Calculated properties

1. CdSbO2F [P21/m], -2% uniaxial strain along [010]: MS-B86bl theoretical minimum direct band gap 2.313 eV
2. TaY$_2$N$_3$O [Immm], P = 5 GPa: CHGNet 0.3.0 (machine-learned potential) cell volume per atom 13 A^3/atom
3. V$_7$NbB$_8$ [C2], (001) in-plane biaxial strain of +1%: DFT (PBEsol) theoretical energy band gap 0.0 eV
4. infinite-layer CuCaO$_2$: DFT-LDA density of states within about 0.2 eV of the Fermi energy 0.175 states/eV per atom, ⟨v$_F$⟩ 6.680 10⁵ m/s
5. SnNa$_2$SeTe [P2$_1$/m]: optB88-vdW (remark: doubtful: it includes the strain energy of another functional's geometry) formation energy -0.8 eV/atom
6. AuTa [Cmme]: DFT-LDA (remark: without LO-TO splitting) highest Γ-point phonon frequency 195 cm-1
7. CuIr$_6$Fe [P4/mmm], uniaxial strain ε = -2.4% along [110]: DFT-LDA density of states within about 0.2 eV of the Fermi energy 1.292 states/eV per atom, maximum local spin moment 0.001 Bohr magnetons
8. Hg$_2$CdMgS$_4$ [R3m]: DFT (PBEsol) (remark: doubtful: the gap is so narrow that the bands may be inverted) m$_h$* (harmonic average over directions) 0.132 m0
9. LaAgSeSO8 [P3m1], +1.2% biaxial strain in the (0001) plane: hybrid DFT (HSE06) cell volume per atom 16 A^3/atom
10. Cr4Ru [I4/m]: MACE-MPA-0 (machine-learned potential) Hill shear modulus 104.4 GPa, Young's modulus (Voigt–Reuss–Hill average) 268.4 GPa, elastic constant C$_{11}$ 345.1 GPa, elastic constant C$_{12}$ 144.7 GPa, elastic constant C$_{13}$ 132.8 GPa, elastic constant C$_{33}$ 364.1 GPa
11. NiCoVSi$_3$ [R3m], +2.25% uniaxial deformation along [1-100], cell otherwise fixed: hybrid DFT (HSE06) lowest photon energy hν with α ≥ 10 μm⁻¹ 1.485 eV, reflectance (589 nm) 53.09 %, real refractive index (589 nm) 4.883, optical extinction coefficient at a wavelength of 589 nm 2.651, real refractive index (193 nm) 1.887, optical extinction coefficient at a wavelength of 193 nm 2.690
12. CoTi$_3$S$_6$ [R3], R3 ordered phase, 55% dissimilar pairs: DFT (r2SCAN) formation energy -1.3 eV/atom
13. ordered Hf$_{0.5}$Ti$_{0.5}$Br$_3$ [Fm-3m]: DFT (PBEsol) (remark: not the ground state) formation energy -1.3 eV/atom
14. Cu$_3$Pt [Pm-3m], uniaxial strain ε = -1.5% along [110]: DFT (r2SCAN) density ρ 12.86 g/cm³, average distance from each atom to its closest neighbor 2.566 Å, min. Cu–1NN distance 2.566 Å, distance from copper to the furthest atom in its first coordination sphere 2.610 Å, mean transverse strain ε$_{trans}$ 0.526 %
15. Zn$_2$Rh$_3$Sb [P-3m1], uniaxial strain ε = -0.8% along [11-20]: LAK density of states within about 0.2 eV of the Fermi energy 0.406 states/eV per atom
16. CdAl2O4 [P21/m], +2% biaxial strain in the (001) plane, other dimensions held: DFT (r2SCAN) (remark: doubtful) m$_h$* (harmonic average over directions) 2.321 m0
17. BaAs$_2$O$_6$ [C2/c]: DD-r2SCANH theoretical energy band gap 6.6 eV
18. SnPbTe$_2$ [P-1], P-1 ordered phase: PET-OMAD-S (machine-learned potential) ΔE relative to the C2/m configuration 0.923 meV/atom
19. FeRuHfGe [F-43m]: DFT (r2SCAN) (remark: doubtful: two programs disagree under PBEsol) real refractive index (589 nm) 5.405, optical extinction coefficient at a wavelength of 193 nm 2.898
20. AlNiMn$_6$ [Pm-3]: MS-PBEl density of states within about 0.2 eV of the Fermi energy 0.698 states/eV per atom, spin polarisation of the electronic states near the Fermi level -40.84 %, maximum local spin moment 3.611 Bohr magnetons
21. ordered Ta$_{1.5}$Nb$_{0.5}$Mo [I4/mmm], (001) in-plane biaxial strain of -0.5%: DFT (PBEsol) theoretical energy band gap 0.0 eV
22. HgAs$_2$ [Pna2$_1$]: hybrid DFT (HSE06) theoretical energy band gap 0.9 eV
23. CuVTe$_2$ [P2$_1$/m], ↑↑↓↓ spin order: DFT (PBEsol) maximum local spin moment 1.658 Bohr magnetons, total energy difference ΔE relative to the FM-initialised state 20.23 meV per V atom, density of states within about 0.4 eV of the Fermi energy 0.551 states/eV per atom
24. BiAc$_2$Li$_4$Cs$_2$Sb$_3$ [Cm]: DFT (r2SCAN) cell volume per atom 34 A^3/atom